{"formula": "gas-phase reaction IrCl3 → IrCl2 + Cl", "xc": "optB88-vdW//PBE0-D3(BJ)", "remark": "not checked against measurements; spin-orbit coupling is treated only roughly", "298 K enthalpy of reaction [kJ mol⁻¹]": 278.2}